Calculations on Cd2 Pb4 Sn1 Te7 (Cm, monoclinic) with PBEsol yield a theoretical gap between filled and empty levels of 0.000 eV. With r2SCAN, we obtain for a neutral scandium vacancy in P2 Sc1 Zr1 (R-3m, rhombohedral) (relative to the pure elements, supercell of 52 atoms) (remark: doubtful) a formation energy of 4.12 eV. With LC-ωPBE, we obtain for a tin dopant on a calcium site in titanite-type CaGe2O5 (C2/c, monoclinic) (substituted fraction x = 1/4) a theoretical widest gap near the Fermi level of 8.384 eV and a theoretical gap between filled and empty levels of 8.384 eV. Calculations on a neutral potassium vacancy in Al1 Hg2 K1 S4 (I222, orthorhombic) (calculated in a cell of 32 atoms) with HSE06 yield a theoretical widest gap near the Fermi level of 2.509 eV and a theoretical gap between filled and empty levels of 0.000 eV. With r2SCAN, we obtain for C5 Ta4 Ti1 (Immm, orthorhombic) a lattice constant a of 3.149 Å, a lattice constant b of 4.433 Å, a lattice constant c of 15.72 Å, a density of 12.59 g/cm³, a mean distance to the nearest neighbour of 2.210 Å and a shortest distance between two atoms of 2.204 Å. Calculations on the (100) surface of Pb3Sn2SeTe4 (I4/mmm) (8.9 Å film) with r2SCAN yield an ionization energy of 4.61 eV. With TM, we obtain for a neutral calcium-on-platinum antisite defect (site 1 of 3) in Al3 Ca2 Pt4 Si1 (P-4m2, tetragonal) (calculated in a cell of 30 atoms) a density of states within about 0.4 eV of the Fermi level of 0.468 states/eV per atom. Calculations on the (010) surface plane of La5 Sb6 Y1 (C2/m, monoclinic) (20.4 Å thin film) with r2SCAN+SOC (remark: doubtful: it includes the strain energy of another functional's geometry) yield a surface energy of 1.01 J/m². With MS-PBEl, we obtain for a neutral strontium-on-magnesium antisite defect in In7 Mg1 Sr2 (P-4m2, tetragonal) (calculated in a cell of 40 atoms) a density of states within about 0.4 eV of the Fermi level of 0.328 states/eV per atom. With r2SCAN, we obtain for Al4 In3 N8 Ti1 (P3m1, trigonal) a formation energy of -0.94 eV per atom. With HSE06, we obtain for the (001) surface plane of C1 N4 Sc5 (I4/m, tetragonal) (6.7 Å thin film) a work function of 4.29 eV. Calculations on a thallium dopant on a germanium site in Ge1 Pd1 S1 (Pca21, orthorhombic) (substituted fraction x = 1/8) with SCAN+rVV10 (remark: doubtful: it includes the strain energy of another functional's geometry) yield a substitution energy of 1.73 eV. With r2SCAN, we obtain for Sc6GeS5 (C2/m) a bulk modulus of 99 GPa. With PBEsol, we obtain for a tin dopant on a vanadium site in rutile vanadium dioxide (P42/mnm, tetragonal) (substituted fraction x = 1/8) a density of states within about 0.4 eV of the Fermi level of 0.478 states/eV per atom, a spin polarisation near the Fermi level of 69.25 %, a net spin moment of the cell of 6.994 μB and a largest spin moment on one atom of 1.006 μB. With TM, we obtain for the (100) surface of Sr2ZnNAs (P21/m) (19.5 Å film) (remark: doubtful: it includes the strain energy of another functional's geometry) a surface energy of 0.69 J/m². Calculations on the (11-20) surface plane of Ag2 Au1 In1 (P3m1, trigonal) (7.5 Å thin film) with r2SCAN yield a mean distance to the nearest neighbour of 2.811 Å, a distance between the film's outermost nuclei of 6.952 Å and a shortest distance between two atoms of 2.774 Å. With HSE06, we obtain for the (010) surface plane of zinc tungstate (P21/c, monoclinic) (11.7 Å thin film) a mean distance to the nearest neighbour of 1.837 Å, a distance between the film's outermost nuclei of 12.01 Å and a shortest distance between two atoms of 1.755 Å. Calculations on the (001) surface plane of In4 Pd1 (P4/nbm, tetragonal) (5.8 Å thin film) with PBEsol yield a surface energy of 0.54 J/m². With r2SCAN, we obtain for the (110) surface plane of Al3 Co1 Cu2 Hf2 Zr1 (Amm2, orthorhombic) (3.7 Å thin film) an electron affinity of 3.92 eV. Calculations on the (100) surface plane of Al1 Hf4 P1 (I422, tetragonal) (13.1 Å thin film) with HSE06 yield a theoretical band gap of 0.00 eV. Calculations on the (110) surface plane of nickel pyrophosphate (C2/m, monoclinic) (9.9 Å thin film) with HSE06 (remark: not the ground state) yield a surface energy of 0.43 J/m². With TPSS, we obtain for the (110) surface plane of Cs1 H2 K1 Pd1 (I4mm, tetragonal) (9.0 Å thin film) (remark: doubtful: it includes the strain energy of another functional's geometry) a surface energy of 0.14 J/m². With HSE06, we obtain for a zinc dopant on a silicon site (site 1 of 2) in keatite (silica) (P43212, tetragonal) (substituted fraction x = 1/12) a substitution energy of 9.81 eV. With vdW-DF2, we obtain for a (10-10)-oriented film of Au1 In1 Pd2 Sn2 (ca. 12 Å thick, in the ordered crystal's own setting) a density of states within about 0.2 eV of the Fermi level of 0.375 states/eV per atom. With LDA, we obtain for a neutral tungsten vacancy (next to 6 S) in Mo1 S6 Se2 W3 (P-6m2, hexagonal) (relative to the pure elements, supercell of 36 atoms) (remark: doubtful: it includes the strain energy of another functional's geometry) a formation energy of 6.05 eV. With HSE06+D3(BJ), we obtain for a sheet of W2Mo3S4Se6 (Cm) (2 layers) a theoretical band gap of 1.70 eV. Calculations on Pd2 Y3 (P4/mbm, tetragonal) with r2SCAN+D3(BJ) yield a density of states within about 0.2 eV of the Fermi level of 0.809 states/eV per atom. Calculations on a tellurium dopant on an iodine site in a sheet of Ca2 I6 Mn1 (substituted fraction x = 1/24) with HLE16 (remark: doubtful) yield an ionization energy of 7.62 eV. Calculations on a tin dopant on an indium site (next to 1 In and 3 S) in Ga1 In3 S3 Te1 (Pm, monoclinic) (8.33% Sn doping) with HSE06 yield a theoretical widest gap near the Fermi level of 1.387 eV and a theoretical gap between filled and empty levels of 0.000 eV. Calculations on P substituting for N (next to 3 In, 2 Sc and 1 Y) in Y2ScInN4 (Pmm2) (1 in 16) with GW (G0W0@r2SCAN) yield a theoretical widest gap near the Fermi level of 1.090 eV and a theoretical gap between filled and empty levels of 1.090 eV. With HISS, we obtain for a (110)-oriented film of Ag3 Al2 Cu1 (slab thickness of about 9 Å, indexed in the ordered cell, Ag atoms nearest the surface replaced with Au) a theoretical band gap of 0.00 eV. Calculations on a two-dimensional crystal of scandium oxychloride (Pmmn, orthorhombic) (3 ML) with SG4 (remark: doubtful) yield a hole mass (harmonic mean over directions) of 0.766 m_e.